compound; symmetry; case; functional; remark; result
monoclinic hafnium oxide; -; copper-sulfur pair (Cu_i–S_O); HSE06; "S_O–Cu_i(+6) may not be converged; a level of S_O–Cu_i may be missing"; "metastable (+6/+5) defect level above the top of the valence band 1.20 eV; metastable (+6/+5) defect level below the bottom of the conduction band 4.49 eV"
monoclinic zirconia; P2_1/c; fluorine-strontium pair (F_i–Sr_Zr); r2SCAN; Sr_Zr–F_i can rearrange into a lower defect; metastable (-2/-3) defect level above the top of the valence band 1.12 eV